Simulation summary

One impact of a neutral 50 eV Kr atom on bare Si(100)-p(2×2) surface with asymmetric dimers (normal incidence, impact line 1.79 Å from a top Si atom and 0.84 Å from another Si atom 1.4 Å below the top, slab at 0 K, at peak force on the projectile) was studied in r²SCAN+rVV10 on r²SCAN geometries (remark: not checked against measurements; one trajectory, not a mean), where its potential energy V (zero for the slab at rest with the projectile far away) equals 12.52 eV.
Within r²SCAN+rVV10 on r²SCAN geometries, one impact of a neutral 25 eV Ar atom on hydroxylated monoclinic HfO2(-111), with 2.3 terminal OH, 2.3 bridging OH and 2.3 H2O per nm² (perpendicular incidence, path 1.16 Å from H lying 0.2 Å above the top and 1.18 Å from O lying 0.3 Å below the top, slab temperature 0 K, at the time of largest force on the projectile) (remark: not checked against measurements; one trajectory, not a mean) is found to have a potential energy V (zero for the slab at rest with the projectile far away) of 16.20 eV.